1. AlH<sub>3</sub>TeO<sub>6</sub> (space group P6<sub>3</sub>): r²SCAN+rVV10 V/N 9.5 Å³/atom
2. Ti<sub>2</sub>F<sub>5</sub> (space group C2/c): r²SCAN+U V/N 13.7 Å³/atom
3. ScFe (space group Pm-3m): PBE V/N 15.5 Å³/atom
4. KCuCoO3 (space group C2/c): r²SCAN V/N 13.8 Å³/atom
5. Al<sub>3</sub>Co<sub>8</sub>Nb<sub>4</sub>Si (space group I4/mmm): r²SCAN V/N 12.9 Å³/atom
6. Ca4Ru8B7 (space group Pm), no spin: r²SCAN V/N 13.7 Å³/atom
7. Fe<sub>3</sub>SiO<sub>5</sub> (space group C2/m): r²SCAN+U V/N 10.5 Å³/atom
8. LaMn4As12 (space group Im-3), no spin: r²SCAN V/N 17.4 Å³/atom
9. Fe<sub>5</sub>Yb<sub>3</sub>O<sub>12</sub> garnet: r²SCAN+U V/N 11.6 Å³/atom
10. beryllium tetrafluoroborate (space group I4<sub>1</sub>22): r²SCAN V/N 16.8 Å³/atom
11. Nb<sub>2</sub>CsCl<sub>7</sub> (space group Fdd2): HSE06 V/N 28.9 Å³/atom
12. Cs5VP2Cl2 (space group P42/m): r²SCAN V/N 43.0 Å³/atom
13. TaCoBa<sub>2</sub>O<sub>6</sub> (space group R-3m): r²SCAN+U V/N 13.3 Å³/atom
14. InPt<sub>2</sub>ZrSc (space group P4<sub>2</sub>/mnm): r²SCAN V/N 19.2 Å³/atom
15. VSn<sub>3</sub>Sr<sub>4</sub>O<sub>12</sub> (space group P2<sub>1</sub>/c): r²SCAN+U V/N 12.8 Å³/atom
16. CrSc<sub>2</sub>FeN<sub>4</sub> (space group C2): HSE06+D3 V/N 9.9 Å³/atom
17. MgNa<sub>2</sub>S<sub>2</sub> (space group P-3m1): r²SCAN+rVV10 V/N 19.8 Å³/atom
18. Be<sub>2</sub>ZnTe<sub>3</sub> (space group Imm2): r²SCAN+rVV10 V/N 24.2 Å³/atom
19. NiLaP (space group P6<sub>3</sub>/mmc): r²SCAN V/N 19.2 Å³/atom
20. Ag<sub>4</sub>SrAs<sub>2</sub> (space group R-3m): PBE V/N 21.4 Å³/atom
21. FeLi<sub>3</sub>O<sub>4</sub> (space group P2/c): r²SCAN+U V/N 8.2 Å³/atom
22. CdCs<sub>2</sub>GeI<sub>6</sub> (space group Pm): r²SCAN V/N 43.1 Å³/atom
23. SiOSeCl6 (space group P-1): r²SCAN+D4 V/N 27.5 Å³/atom
24. CuUAsN (space group P4/nmm): r²SCAN V/N 15.4 Å³/atom